clean Si(001)-2×1, with its top layer of P, neutral Sn atom on Si's site, 2.36 nm² cell by HSE06-D3(BJ)//r²SCAN+rVV10 (remark: its k-points omit Γ, so the gap may be too wide) → theoretical gap of the thin slab with its surface states (with Sn in the sixth atomic layer) 1.61 eV, highest occupied level of the slab (with Sn in the sixth atomic layer, relative to vacuum) -6.08 eV, lowest unoccupied level of the slab (with Sn in the sixth atomic layer, relative to vacuum) -4.47 eV, theoretical gap of the thin slab with its surface states (with Sn in the ninth atomic layer) 1.60 eV, highest occupied level of the slab (with Sn in the ninth atomic layer, relative to vacuum) -6.08 eV, lowest unoccupied level of the slab (with Sn in the ninth atomic layer, relative to vacuum) -4.48 eV
gas-phase reaction Si(SiH3)(OMe)3 → Si(SiH3)(OMe)2 + OMe by a collision-limit estimate on ωB97M(2)//PBE0-D3(BJ) (remark: not checked against measurements) → log10 of the upper limit to the high-pressure-limit rate constant (s⁻¹) at 200 °C -35.1, log10 of the upper limit to the high-pressure-limit rate constant (s⁻¹) at 300 °C -25.6, log10 of the upper limit to the high-pressure-limit rate constant (s⁻¹) at 400 °C -18.8
low-cristobalite SiO$_2$(101) (single-silanol coverage: 4.9 nm⁻²), band of the torsion of OH bonded to Si (2 modes per cell) at the reacting site after the step O-H* + Hf(OMe)4 → O-Hf(OMe)3* + MeOH, 1.6 nm² cell by GGA-PBEsol (remark: not checked against measurements; the product may have lower forms; rough, from few k-points) → infrared band strength per cell, summed over the two in-plane axes 30 km/mol
amorphous InGaZnO$_4$ with a low mass density of 4.75 g cm⁻³, O atom (bonded to 3 In and 1 Ga; to 3 In without the defect; 3.57 Å from the defect) at interstitial H (charge -1; as a hydroxyl; nearest metals Zn at 2.5 Å, In at 2.9 Å, Ga at 3.3 Å, Ga at 3.4 Å and Zn at 3.6 Å) by r²SCAN (remark: such values missed their lab check; a learned potential made the glass; it may ionize in a larger cell; metals trap two of the electrons, and in HSE06 such forms are almost never as stable as charge +1) → C_Q(¹⁷O) 5.09 MHz, EFG asymmetry parameter η 0.58
Sc(N(CH$_3$)$_2$) adspecies on (111)-oriented Al$_3$Sc ending in a mixed Al/Sc layer by optB88-vdW//rev-vdW-DF2 (remark: the same calculation in rev-vdW-DF2 missed its lab check) → formation energy referenced to solid Sc and gas-phase CH$_4$, NH$_3$ and H$_2$ 0.54 eV
wet-chemical oxidation of the Si-H bond in SiH$_3$-H with aqueous PAA (peracetic acid), 3 further explicit waters, etchant at 1 mol/L, one-step oxidation by B3LYP-D4/C-PCM (remark: this method missed its lab check) → Gibbs free energy rise ΔG (25 °C, between the two barrier-defining points of ωB97M-V) 128.2 kJ/mol
Σ73 (981)[-111] symmetric tilt grain boundary in bcc W by r²SCAN → site-to-nucleus distance of the largest interstitial site 2.04 Å
Nb (#229), substitutional Al solute on the Nb site at a coherent (112) twin boundary, after sliding sideways from the ideal structure by r²SCAN → Bader charge on Al at the site closest to the fault plane -0.21 e, d$_{min}$(Al–X) at the site nearest the fault plane, X = any neighboring atom 2.83 Å, Q$_{Bader}$(Al), far from the fault -0.27 e, nearest-neighbor distance of Al far from the fault 2.871 Å, ΔV$_{rel}$ at a site remote from the fault plane -2.5 Å^3
WC-type MoC, r2SCAN structure by LAK → a-axis ρ₀λ figure of merit in the constant-mean-free-path approximation 16.7 ×10⁻¹⁶ Ω m², (ρ₀λ)_c, constant mean free path 22.0 ×10⁻¹⁶ Ω m², ρ·λ (constant-MFP model, with ρ taken as 3/Tr σ) 18.1 ×10⁻¹⁶ Ω m²
Cl at the Σ19 (116)[1-10] symmetric tilt grain boundary in bcc Mo, interstitial, 3.27 solute atoms per nm² by r²SCAN + Landauer transport (remark: this method missed its lab check on pure metals' clean boundaries; the solute changed the boundary's structure; may not be converged) → impurity-induced excess boundary resistance (resistance × area) 0.494 fΩ m², specific resistance (resistance × area) 1.34 fΩ m², mean electron reflection probability 62.5 %, Landauer–Büttiker conductance per unit area 0.4646 ×10¹⁵ S/m²
Ir(111), with a quarter layer of O in fcc hollows (2×2), N atom (bonded to 2 N, and to Ir of the surface) of intact adsorbed benzotriazole, coverage 0.98 per nm² by r²SCAN+rVV10 → d$_{min}$(N–N) 1.30 Å, longest N–N bond length 1.35 Å, length of the N-Ir bond to the substrate 2.04 Å, height above the topmost non-hydrogen atom of the adsorbate-free surface 0.9 Å
non-crystalline In–Ga–Zn oxide with [In]:[Ga]:[Zn] = 2:1:1, O atom (bonded to 1 In, 1 Ga and 2 Zn; 3.35 Å from the defect) at an O vacancy holding two H (charge +2; as one H on metal and a hydroxyl; the missing O was bonded to 1 In, 1 Ga and 1 Zn; nearest metals Ga at 1.8 Å, Zn at 2.1 Å, In at 2.1 Å, Ga at 3.0 Å and Zn at 3.6 Å) by LAK on r²SCAN geometries (remark: such values missed their lab check; a learned potential made the glass; includes a lasting rearrangement of the glass) → C_Q(¹⁷O) 1.57 MHz
sinoite (Si$_2$N$_2$O), Zn$_\text{Si}$ defect, charge -1, spin 1/2, about C1 symmetry, nucleus: N with 2 Si at 1.73 Å and 1 Zn at 2.03 Å, with the most spin by r²SCAN on HSE06 geometries (remark: in a test radical the isotropic part was over 25% off the all-electron value) → isotropic part of the nitrogen-14 hyperfine tensor 45.2 MHz, ¹⁴N dipolar HFCC A$_{dip}$ (A∥ = A$_{iso}$ + 2A_dip) 34.2 MHz
excess Cu atom in non-crystalline TiO$_2$, charge +1, mean over cells by r²SCAN (remark: not checked against measurements; a learned potential made the glass) → barrier to diffuse 10 Å from its lowest-energy site 1.14 eV
alpha-Al2O3 (R-3c), interstitial Ar, in the growth that favours it most, with chemical potentials relative to the elements of 0 eV for Ar by r²SCAN with HSE06 band edges (remark: a lower state may be missing; the guest may have taken a host atom's site; not checked against measurements) → formation energy (charge +2, Fermi level at VBM) 7.59 eV
tetragonal (P42/nmc) Hf0.5Zr0.5O2 with Sn on 37.5% of the cation sites, stress-free, one quasi-random Sn12Hf10Zr10O64 cell by r²SCAN+rVV10 (remark: the tetragonal cell is distorted, and is tetragonal only on average; the cell is held, and may deform if free) → effective polar phonon frequency ω$_{eff}$ 196 cm^-1
hydroxylated (-111)-oriented monoclinic HfO$_2$ surface with 2.3 × 10¹⁴ terminal and 2.3 × 10¹⁴ bridging OH per cm², band of the Zn-C stretch of CH2 bonded to C and Zn (one mode per cell) at the reacting site after the step O-H* + ZnEt2 → O-ZnEt* + C2H6, 1.3 nm² cell by GGA-PBEsol (remark: such values missed their lab check in r2SCAN+rVV10; the product may have lower forms) → harmonic frequency 542 cm^-1
ferroelectric NbLiO$_3$, Mg$_\text{Nb}$ defect by DD-RSH-CAM → nearest-neighbor Mg-O distance (charge state +2) 1.86 Å, off-center displacement of Mg (charge state +2) 0.80 Å, nearest-neighbor Mg-O distance (charge state +1) 1.90 Å, off-center displacement of Mg (charge state +1) 0.60 Å, nearest-neighbor Mg-O distance (charge state 0) 1.91 Å, off-center displacement of Mg (charge state 0) 0.53 Å
indium zinc oxide (amorphous, 1 In per 1 Zn), O atom (neighbours Zn at 1.93 Å (which has 4 O), Zn at 1.97 Å (4 O), In at 2.09 Å (5 O); 2.53 Å from the defect) at interstitial H (charge 0; as H on metal; nearest metals Zn at 1.7 Å, In at 2.2 Å, Zn at 2.3 Å, In at 2.6 Å and Zn at 2.9 Å) by HSE06 on r²SCAN geometries (remark: a learned potential made the glass; the structure isn't a minimum in HSE06; this form is never the stable one in HSE06) → s-orbital spin population in the atom's PAW sphere 0.003 electrons, p-orbital spin population in the atom's PAW sphere 0.100 electrons
gas-phase dissociation SiH3(NHMe) → SiH2(NHMe) + H by B2GP-PLYP-D3(BJ)//ωB97X-D3(BJ) (remark: not checked against measurements) → D_0 3.73 eV
H/Si(110) (H-capped everywhere but the reacting site), band of the wag of SiH2 bonded to Cl and Ge (one mode per cell) at the reacting site before the step SiH2Cl* → SiH* + HCl(g) (at two bonded surface atoms (Ge-SiH2Cl and Ge-H)), 1.3 nm² cell by GGA-PBEsol → harmonic frequency 749 cm^-1
(102) Ni$_2$Si surface (#62), outer planes as cut: Ni/Ni/Si/Si at depths of 0.0/0.5/0.7/0.8 Å, axes: 5.0 × 3.7 × 7.0 Å by r²SCAN+rVV10//rev-vdW-DF2 (remark: not checked against measurements) → work function φ 4.77 eV; vs expt.: Ni2Si (Pnma): work function 4.94 eV
NH$_3$-aided aqueous reaction of water with the SiO$_2$ model cluster Si(OH)$_3$-OSiH$_3$ that breaks the Si–O bond, 3 further explicit waters, etchant at 1 mol/L, associative path by ωB97M-V/SMD//B3LYP-D4 (remark: this method missed its lab check) → electronic energy of the entrance-channel complex relative to the separated-reactant asymptote -52.2 kJ/mol, E$_{elec}$ rel. to isolated reactants (TS1, Si-O formation/H transfer) -12.9 kJ/mol, E$_{el}$(adduct intermediate) − E$_{el}$(separated reactants) -48.9 kJ/mol, relative electronic energy of TS2 (Si-O scission, separated reactants as zero) -15.3 kJ/mol, electronic energy of the post-reaction complex with respect to the separated reactants -50.0 kJ/mol
GaN, layered hexagonal, buckling suppressed by constraint, cation-site dopants Zn (6.25%) and Mo (2.08%), stress-free, one quasi-random Ga44Zn3MoN48 cell by GGA-PBEsol (remark: the same calculation in HSE06 missed its lab check) → theoretical bandgap (counting any defect levels) 1.06 eV